First-principles data

## single W-for-Mo substitution in the uppermost atomic plane of Mo(110)
rev-vdW-DF2 results
remark: this method missed its lab check on pure metals
substitution energy of W for Mo relative to bulk W and bulk Mo: 0.16 eV
seg. energy (ref. like site at depth 4.4 Å, negative favors this site): 0.17 eV

## SiO2(101) (α-cristobalite, 4.9 single silanols/nm²), band of the antisymmetric N-C stretch of CH3 bonded to N (mixed with the rock of CH3 bonded to N; the higher in wavenumber of 2 such; one mode per cell) at the reacting site after the step O-H* + HfCp(NMe2)3 → O-Hf(C5H5)(NMe2)2* + HNMe2, 1.6 nm² cell
r2SCAN+rVV10 results
remark: not checked against measurements; the product may have lower forms
IR band intensity per simulation cell (electric field along the surface normal): 14 km/mol

## bare Ru(0001), reaction SiMe3(NHSiMe3) → SiMe3* + NHSiMe3* (SiMe3(NHSiMe3) = hexamethyldisilazane), 1.01 nm² cell, gas at 10 Pa
transition-state theory on r2SCAN+rVV10 results
remark: this method missed its lab check on sticking probabilities; from a constrained structure, not a true saddle; with estimated vibrations
log10 A (s⁻¹), reaction from the adsorbed state, 250 °C: 10.6
decadic logarithm of the rate coefficient in s⁻¹ for reaction out of the adsorbed state at 250 °C: 8.6

## Pt in place of one Si atom in the top plane of the Si/Ti-terminated C54-TiSi2(131) surface, axes a < b < c
r2SCAN+rVV10 on rescaled rev-vdW-DF2 geometries results
remark: the same calculation in rev-vdW-DF2 missed its lab check on pure metals
substitution energy of Pt for Si relative to bulk Pt and bulk Si: 0.05 eV
seg. energy (ref. like site at depth 4.6 Å, negative favors this site): -0.76 eV

## amorphous InZnO_x (In/Zn = 2/1), In atom (bonded to 5 O; to 6 O without the defect; 3.90 Å from the defect) at interstitial H (charge -1; as H on metal; nearest metals In at 1.8 Å, In at 1.9 Å, Zn at 2.9 Å, In at 3.0 Å and Zn at 3.4 Å)
LAK on r2SCAN geometries results
remark: such values missed their lab check, which had only other elements; a learned potential made the glass; usually not the lowest form at this charge
¹¹⁵In NQCC (C_Q): 300 MHz

## polar Pca2₁ ZrO2 containing Mg on 3.12% of cation sites together with compensating O-site vacancies on 1.56% of O sites, clamped to the polar phase's (111) plane at +1% biaxial strain, in its own lowest orientation, one quasi-random Zr31MgO63 cell
PBEsol results
remark: not checked against measurements
total energy relative to the ferroelectric orthorhombic (Pca2_1) film: 0.0 meV per formula unit

## ionizing electron–Ca(OH)2 collision producing Ca(OH) + OH⁺ + 2e in the gas phase
r2SCAN-D4//ωB97X-D3(BJ) results
remark: not checked against measurements
0 K thermochemical threshold energy: 17.53 eV

## BAs in F-43m, coherent twin boundary on (111), a rotation twin, with 10×10²⁰ free electrons per cm³
r²SCAN results
dilatation normal to the fault plane: 0.00 Å

## RuAl in Pm-3m, No. 221, Mo incorporated on the Ru sublattice (Mo_Ru)
r²SCAN results
QTAIM atomic charge q(Mo): -0.12 e
local magnetic moment on Mo: 0.0 μB
relaxation volume: 4.8 Å^3
shortest Mo-Ru interatomic distance: 2.62 Å
shortest Mo-Al interatomic distance: 2.65 Å

## 4H-SiC in P6_3mc, No. 186, H–vacancy complex (H_i–V_Si), 4H polytype, charge -2, C1 but nearly Cs symmetry, local vibrational mode: the highest of 3, mainly a stretch of C-H
r²SCAN results
harmonic vibrational wavenumber: 2960 cm-1
harmonic LVM frequency ω after D-for-H substitution at the defect: 2171 cm-1
ω_harm (one ¹²C → ¹³C, 1.10 Å from defect H): 2952 cm-1

## Ti single atom on defective free-standing 1H-MoTe2 monolayer with one missing Mo atom
RPBE on r2SCAN+rVV10 geometries results
remark: not checked against measurements; the top is a crossing of two electronic states; leaving the opening costs more
cross-layer diffusion barrier from the global-minimum site: 5.32 eV

## the aqueous cleavage of the Si-Si bond of SiH2(OH)-Si(OH)3 (a cluster model of silicon) by HF2⁻, 3 further explicit waters, etchant at 1 mol/L, an alternative to the lowest path found, associative path
DLPNO-CCSD(T)/CBS//B3LYP-D4 plus ωB97M-V/SMD solvation results
remark: this method missed its lab check
Gibbs free energy barrier at 25 °C (largest rise from the reactants or any preceding minimum): 92.1 kJ/mol